{"compound": "aqueous conversion of [Bi(NH3)6(H2O)]³⁺ (capped octahedral, singlet) to [Bi(NH3)6]³⁺ (octahedral, singlet)", "system": "any H2O consumed or released counted as liquid water", "method": "PBE0-D3(BJ)/SMD//B3LYP-D4 with no outer waters", "remark": "not checked against measurements", "standard ΔG at 25 °C [kJ/mol]": -0.2}